Computed values

TaN (P-6m2), platinum diffusion by exchange with a vacancy, on N's site, paired with a vacancy of N by optB86b-vdW on r2SCAN geometries (remark: not checked against measurements; an upper bound; activation energies built on it missed their lab check) => migration barrier within the (001) plane 4.16 eV, upper bound on the barrier to 3D long-range migration, E_m 4.41 eV, energy of the highest solute–vacancy exchange transition state above the lowest-energy solute–vacancy pair 1.29 eV
TiSi2 (Cmcm), diffusion of interstitial iron, axes a < c < b by PBEsol on r2SCAN geometries (remark: not checked against measurements; a structure wasn't relaxed in its final electronic state) => energy barrier for migration parallel to [100] 3.82 eV, upper bound on E_m for in-plane migration in (010) 4.06 eV, upper bound on the barrier to 3D long-range migration, E_m 4.06 eV, highest saddle-point energy along the Fe diffusion path relative to bulk Fe 3.79 eV